LDA gives Ge2Ga2O5 in P-3m1 an electron effective mass of 0.97 m_e. GGA-PBE predicts that WMoO6 in P4/n (+1.5% biaxial strain in the (001) plane) has an out-of-plane strain normal to (001) of -0.736 %.